First-principles data

bare W(110), reaction HfCp(NMe2)3 → C11H22HfN3* + H* (by C-H scission; HfCp(NMe2)3 = (cyclopentadienyl)tris(dimethylamido)hafnium) at a full inhibitor layer of 1,2,4-triazole (bound by triazole → C2H3N3*; 2.7 per nm²), less one molecule per cell,, 1.48 nm² cell, gas at 10 Pa / transition-state theory on optB88-vdW//r²SCAN+rVV10 (remark: not checked against measurements; with estimated vibrations) / log₁₀ of the net reaction rate per surface site (s⁻¹) at 150 °C, side reactions ignored: 4.1 / log₁₀ of the net reaction rate per surface site (s⁻¹) at 250 °C, side reactions ignored: 4.1 / log₁₀ of the net reaction rate per surface site (s⁻¹) at 350 °C, side reactions ignored: 4.0
clean ruthenium (0001) surface, reaction HfCl4 → HfCl4* (between the inhibitors) at a full inhibitor layer of ethanol (bound by EtOH → C2H5O* + ½ H2; 5.7 per nm²), in-plane cell area 1.57 nm², pressure of the gas 10 Pa / transition-state theory on optB88-vdW//r²SCAN+rVV10 (remark: not checked against measurements; from a constrained structure, not a true saddle; the inhibitors move aside, over an unknown barrier; the top may be a constrained point on the way into the layer; with estimated vibrations) / log₁₀ of the net reaction rate per surface site (s⁻¹) at 150 °C, side reactions ignored: 0.6 / log₁₀ of the net reaction rate per surface site (s⁻¹) at 250 °C, side reactions ignored: 0.3 / log₁₀ of the net reaction rate per surface site (s⁻¹) at 350 °C, side reactions ignored: -0.2
amorphous SiO2 with 4.1 OH per nm², reaction [C2H2N3]* + Hf(NMe2)4 → NMe2* + [C2H2N3]Hf(NMe2)3 (Hf(NMe2)4 = tetrakis(dimethylamido)hafnium) at a full inhibitor layer of 1,2,4-triazole (bound by triazole + OH* → C2H2N3* + H2O; 3.4 per nm²), 1.45 nm² cell, gas at 10 Pa / transition-state theory on rev-vdW-DF2//r²SCAN+rVV10 (remark: not checked against measurements; from a constrained structure, not a true saddle; one patch of a glass that a learned potential made; the slab has a lower form; with estimated vibrations) / log₁₀ of the net reaction rate per surface site (s⁻¹) at 150 °C, side reactions ignored: -5.3 / log₁₀ of the net reaction rate per surface site (s⁻¹) at 250 °C, side reactions ignored: -5.2 / log₁₀ of the net reaction rate per surface site (s⁻¹) at 350 °C, side reactions ignored: -5.2
bare Cu(111), reaction Ru(EtCp)2 → Ru(EtCp)* + EtCp* (Ru(EtCp)2 = bis(ethylcyclopentadienyl)ruthenium) at a full inhibitor layer of iodoethane (bound by EtI → C2H5* + I*; 2.7 per nm²), less one molecule per cell,, 1.48 nm² cell, gas at 10 Pa / transition-state theory on rev-vdW-DF2//r²SCAN+rVV10 (remark: not checked against measurements; an unconfirmed saddle; the inhibitors move aside, over an unknown barrier; with estimated vibrations) / log₁₀ of the net reaction rate per surface site (s⁻¹) at 150 °C, side reactions ignored: -18.0 / log₁₀ of the net reaction rate per surface site (s⁻¹) at 250 °C, side reactions ignored: -14.8 / log₁₀ of the net reaction rate per surface site (s⁻¹) at 350 °C, side reactions ignored: -13.9
clean TiN(100), reaction Hf(NMe2)4 → C8H23HfN4* + H* (by C-H scission, on the surface's metal atoms; Hf(NMe2)4 = tetrakis(dimethylamido)hafnium) at a full inhibitor layer of butanethiol (bound by BuSH → C4H9S* + ½ H2; 5.6 per nm²), less one molecule per cell,, in-plane cell area 1.78 nm², pressure of the gas 10 Pa / transition-state theory on r²SCAN+rVV10 (remark: not checked against measurements; from a constrained structure, not a true saddle; its electronic state is in doubt; the final products' energy is unknown; the reference layer relaxed to a lower form; with estimated vibrations) / log₁₀ of the net reaction rate per surface site (s⁻¹) at 150 °C, side reactions ignored: -39.5 / log₁₀ of the net reaction rate per surface site (s⁻¹) at 250 °C, side reactions ignored: -33.4 / log₁₀ of the net reaction rate per surface site (s⁻¹) at 350 °C, side reactions ignored: -29.2
clean molybdenum (110) surface, reaction iPrOH → OiPr* + H* (by O-H scission; iPrOH = isopropanol), in-plane cell area 1.12 nm², pressure of the gas 10 Pa / transition-state theory on optB88-vdW//r²SCAN+rVV10 (remark: r2SCAN+rVV10 missed its lab check on sticking probabilities) / log₁₀ of the net reaction rate per surface site (s⁻¹) at 150 °C, side reactions ignored: 4.5 / log₁₀ of the net reaction rate per surface site (s⁻¹) at 250 °C, side reactions ignored: 4.5 / log₁₀ of the net reaction rate per surface site (s⁻¹) at 350 °C, side reactions ignored: 4.4 / log₁₀ of the net reaction rate per surface site (s⁻¹) at 450 °C, side reactions ignored: 4.4
amorphous HfO2 with 6.7×10¹⁴ OH/cm², reaction C3H7O* + H* → iPrOH at a full inhibitor layer of isopropanol (bound by iPrOH + OH* → C3H7O* + H2O; 5.0 per nm²), in-plane cell area 1.19 nm² / transition-state theory on r²SCAN+rVV10 (remark: this method missed its lab check on layers' densities and losses; one patch of a glass that a learned potential made; the loss may only thin the layer) / log₁₀ of the net reaction rate per surface site (s⁻¹) at 150 °C, side reactions ignored: 4.9 / log₁₀ of the net reaction rate per surface site (s⁻¹) at 250 °C, side reactions ignored: 7.5 / log₁₀ of the net reaction rate per surface site (s⁻¹) at 350 °C, side reactions ignored: 9.0 / log₁₀ of the net reaction rate per surface site (s⁻¹) at 450 °C, side reactions ignored: 9.9
amorphous Al2O3 with 7.2×10¹⁴ OH/cm², reaction MoCl5 → MoCl4* + Cl* at a full inhibitor layer of HCOOH (bound by HCOOH + OH* → CHO2* + H2O; 4.5 per nm²), less one molecule per cell,, in-plane cell area 1.11 nm², pressure of the gas 10 Pa / transition-state theory on optB88-vdW//r²SCAN+rVV10 (remark: not checked against measurements; from a constrained structure, not a true saddle; one patch of a glass that a learned potential made; the product can fall back, so it assumes a further step that takes 1 s; the slab has a lower form; with estimated vibrations) / log₁₀ of the net reaction rate per surface site (s⁻¹) at 250 °C, side reactions ignored: -19.2 / log₁₀ of the net reaction rate per surface site (s⁻¹) at 400 °C, side reactions ignored: -16.6 / log₁₀ of the net reaction rate per surface site (s⁻¹) at 550 °C, side reactions ignored: -16.1
a-Si3N4 with 4.3 NH2/nm² and 4.3 NH/nm², reaction N-H* + Si(nBu)(OH)3 → N-Si(nBu)(OH)2* + H2O (Si(nBu)(OH)3 = butyltrihydroxysilane), in-plane cell area 1.16 nm², pressure of the gas 10 Pa / transition-state theory on HSE06-D3(BJ)//r²SCAN+rVV10 (remark: r2SCAN+rVV10 missed its lab check on sticking probabilities; its edge-sharing tetrahedra may be unusually reactive; one patch of a glass that a learned potential made; the slab has a lower form; with estimated vibrations) / log₁₀ of the net reaction rate per surface site (s⁻¹) at 150 °C, side reactions ignored: -7.0 / log₁₀ of the net reaction rate per surface site (s⁻¹) at 250 °C, side reactions ignored: -5.3 / log₁₀ of the net reaction rate per surface site (s⁻¹) at 350 °C, side reactions ignored: -5.1 / log₁₀ of the net reaction rate per surface site (s⁻¹) at 450 °C, side reactions ignored: -4.9
wurtzite CoO(0001) with 5.7 bridging OH per nm² (a model of cobalt's native oxide), reaction [C6H5N]H* + Ru(EtCp)2 → [C6H5N]Ru(EtCp)* + EtCpH (Ru(EtCp)2 = bis(ethylcyclopentadienyl)ruthenium) at a full inhibitor layer of aniline (bound by aniline + OH* → C6H6N* + H2O; 3.6 per nm²), 1.40 nm² cell, gas at 10 Pa / transition-state theory on rev-vdW-DF2//r²SCAN+rVV10 (remark: not checked against measurements; from a constrained structure, not a true saddle; the final products' energy is unknown; this method nearly closes the oxide's gap; with estimated vibrations) / log₁₀ of the net reaction rate per surface site (s⁻¹) at 150 °C, side reactions ignored: -57.9 / log₁₀ of the net reaction rate per surface site (s⁻¹) at 250 °C, side reactions ignored: -47.0 / log₁₀ of the net reaction rate per surface site (s⁻¹) at 350 °C, side reactions ignored: -39.6